Simulation summary

| Formula | Case | Method | Remark | Shortest Ni-Ir distance from the solute [Å] | Atoms-in-molecules (AIM) charge of the Ni solute atom [e] | Hirshfeld-projected local moment on the Ni impurity atom [μB] | Nickel solute atomic volume from Voronoi analysis [Å^3] |
|---|---|---|---|---|---|---|---|
| Ni at the Ir(111)/α-Al$_{2}$O$_{3}$(0001) coincidence interface with Al-terminated α-Al$_{2}$O$_{3}$ | preferred site, area per solute 0.77 nm², surface cell ratio 3:1, relative rotation 30°, residual Al$_{2}$O$_{3}$ strain -1.1% / -1.1% | DFT-r2SCAN | an idealized interface, with no sites tried inside the Al2O3 | 2.65 | 0.46 | 0.91 | 13.7 |